DFT results

According to r²SCAN+rVV10, amorphous Al56Hf33Si11 oxynitride with 50% N (remark: a learned potential made the glass) has a dens. of 5.69 g/cc. According to r²SCAN+rVV10, amorphous In72Si19Zn9 oxide (remark: a learned potential made the glass) has a mass density ρm of 5.923 g/cc, an E-modulus of 99.444 GPa, an avg. CN of cations of 5.197, a mean bond length of 2.067 Å and an energy of formation from the elements of -2.028 eV/atom.